Calculated properties

A (401̄)-oriented surface of Ti₃Mn₂O₈ (space group C2/m) was studied in r²SCAN, where its specific surface energy equals 0.89 J m-2.
Y₂Ba₂O₅ (space group Ima2) was studied in r²SCAN, where its shear modulus μ equals 42 GPa and its Young's modulus equals 110 GPa.
A (010)-oriented surface of ZnMg₄Se₅ (space group Cmc2₁) was studied in r²SCAN, where its specific surface energy equals 0.47 J m-2.
Within r²SCAN, the (100) surface of PbNd4Te3 (space group I4/mmm) is found to have a r2SCAN molecular adsorption energy of NH₃ of -0.91 eV.
HgAs₂ (space group P3̄m1) was studied in r2SCAN+D4, where its bulk elastic modulus equals 25 GPa.
MgKBO₃ (space group P2₁3) was studied in r²SCAN, where its shear modulus μ equals 26 GPa and its Young's modulus equals 69 GPa.
In the lab, Ta2Sr4O9 (cubic) shows a band gap of 4.81 eV (powder). Ta₂Sr₄O₉ (space group P3̄c1) was studied in HSE, where its calculated Eg equals 5.78 eV.
Within r²SCAN, a (110)-oriented surface of GaInZnO₄ (space group Imma) is found to have a valence band maximum below the vacuum level of 5.97 eV.
Within r²SCAN, Ir₂InO₆ (space group P2₁/m) is found to have a D_calc of 9.56 g/cc, a formation energy with respect to competing phases of 88 meV per atom and a cohesive energy (E_coh) of 4.80 eV atom⁻¹.
Within r²SCAN, a (116)-oriented surface of AlGa₂Sb₃ (space group I4̄m2) is found to have a specific surface energy of 0.59 J m-2.
Au₆PtBa₁₂ (space group R3̄) was studied in r2SCAN+rVV10, where its D_calc equals 6.26 g/cc, its formation energy with respect to competing phases equals 35 meV per atom, its cohesive energy (E_coh) equals 3.51 eV atom⁻¹ and its density of states at the Fermi level equals 0.78 per eV per atom.
Within the study of doping limits (r2SCAN, against HSE06's band edges), LaPS (space group Pnma) is found to have an n-type doping limit below the conduction band minimum of -1.04 eV and a p-type doping limit above the VBM of -0.61 eV.